DFT results

When the band of the Ge-O stretch of OH bonded to Ge (one mode per cell) at the reacting site after the step H2O(g) → OH* + H* (at the two atoms of one dimer (bare Ge and bare Ge)) on H/Si(001)-(2×1) (fully covered apart from the reacting sites) (2.4 nm² surface cell) is calculated with r²SCAN+rVV10 (remark: the product may have lower forms), the harmonic frequency ω is 643 cm^-1 and the harmonic vibrational frequency upon H-to-D isotopic substitution is 630 cm^-1.
We ran rev-vdW-DF2 on the band of the bend of OH bonded to Hf and Si (mixed with the bend of OH bonded to Si; motion of the slab's own bonds; 2 modes per cell) at the reacting site after the step Hf-O-H* + SiH3(NiPr2) → Hf-O-SiH3* + HNiPr2 (earlier: HfCl4 binds at O-H and loses Cl as HCl, then H2O replaces the grafted group's Cl with OH, releasing HCl (three times)) on α-cristobalite SiO2(101) slab bearing 4.9 single silanols (≡Si-OH) per square nanometer of surface (1.6 nm² surface cell) (remark: such values missed their lab check in r2SCAN+rVV10; the product may have lower forms) and found that its intensity-weighted band centre (harmonic) is 978 cm^-1.